First-principles data

At the DFT (r2SCAN) level, AgO [P42/mmc] (+0.75% biaxial strain in the (001) plane) (remark: without LO-TO splitting) shows a top optical phonon of 466 cm⁻¹.
At the DFT-PBE level, La₄N₂Se₃ [Pnnm] shows an energy of formation of -1.9 eV per atom.
According to DFT-PBE, ordered Ni₂Ge₀.₅Si₀.₅ [P6̄m2] has a lattice constant a of 3.970 Å, a lattice constant c of 5.049 Å, a density of 8.084 g/cm³ and a mean distance to the nearest neighbour of 2.354 Å.
At the PBE+U level, VFeSb [F-43m] shows a shear modulus (Hill average) of 61.35 GPa, a Young's modulus (Hill average) of 162.6 GPa, an elastic constant C11 of 285.3 GPa, an elastic constant C12 of 90.06 GPa and an elastic constant C44 of 44.54 GPa.
According to DFT-PBEsol, Sn₃Pb₉Si₄ [P3m1] has a density of states within about 0.4 eV of the Fermi level of 0.329 states/eV per atom.
According to MACE-MPA-0 (machine-learned potential), Ba₃Sn₂ [P4₃2₁2] (-1.5% uniaxial strain along [001], other dimensions held) has an energy relative to the unstrained cell of 1.429 meV/atom and a uniaxial stress, positive in tension of -0.783 GPa.
According to DFT-PBEsol, ScIn₃O₆ [Cm] has a volume of 13 Å³ per atom.
According to DFT-PBE, HfWO₅ [Pmn2₁] (+2% biaxial strain in the (010) plane) has a lattice constant a of 3.938 Å, a lattice constant b of 3.906 Å, a lattice constant c of 13.61 Å, a density of 7.015 g/cm³, a mean distance to the nearest neighbour of 1.915 Å and a shortest distance from Hf to its first shell of neighbours of 1.977 Å.